DFT results

compound, space group, method, transport spin polarization for the optimal current direction [%], maximal altermagnetic spin-splitting energy [eV], mean altermagnetic spin-splitting energy ⟨ΔE⟩ [eV], energy by which the lowest altermagnetic ordering is favored over its best non-AM competitor [meV per magnetic atom]
Cr2ReO6, P42/mnm, r²SCAN+rVV10, 0.0, 0.00, 0.000, -13.2
Mn2Fe3F15, C2, r²SCAN+U, 0.0, 0.00, 0.000, -5.0